{"compound": "tetragonal perovskite barium titanate", "system": "neutral oxygen-site vacancy (VO) (next to 1 Ti), 30-atom cell", "method": "r²SCAN+rVV10", "remark": "doubtful", "total spin magnetic moment of the cell [Bohr magnetons]": 1.954}